1. AgFe4InO8 [F-43m, No. 216]: MACE-MPA-0 (machine-learned potential) (remark: not the ground state) bulk modulus 137 GPa
2. ordered Sc1.5Al0.5YN3 [P3m1, No. 156]: PET-MAD-S 1.6 (machine-learned potential) bulk modulus 130 GPa